DFT results

bare Ru(0001) slab, reaction HfCl4 → HfCl3* + Cl*, 10 Pa gas pressure, 1.01 nm² cell by transition-state theory on rev-vdW-DF2//r²SCAN+rVV10 (remark: this method missed its lab check on sticking probabilities; the product can fall back, so it assumes a further step that takes 1 s; the saddle may be that of another motion) → log10 of the net rate per site in s⁻¹, ignoring competing reactions (150 °C) 0.2, log10 of the net rate per site in s⁻¹, ignoring competing reactions (250 °C) 0.2, log10 of the net rate per site in s⁻¹, ignoring competing reactions (350 °C) 0.2, log10 of the net rate per site in s⁻¹, ignoring competing reactions (450 °C) 0.2
gas-phase dissociative ionization e⁻ + AlMe2(NHtBu) → AlMe(NHtBu) + CH3⁺ + 2 e⁻ by r²SCAN-D4//ωB97X-D3(BJ) (remark: not checked against measurements) → thermochemical threshold energy at 0 K 13.40 eV
Ti(N(CH3)2)Cp(NH) adsorbed on N/Ti-terminated TiN(100) by rev-vdW-DF2 → net Bader charge on the adsorbate -0.38 e, work function change on adsorption (one adsorbate per 1.34 nm²) -0.09 eV, highest harmonic wavenumber of the adsorbate 3408 cm-1
reaction CH3C(CH2)CH2* → tmm* + H* on Al-terminated θ-CuAl2(001), tmm: trimethylenemethane by RPBE//rev-vdW-DF2 → activation barrier from the adsorbed reactant 0.96 eV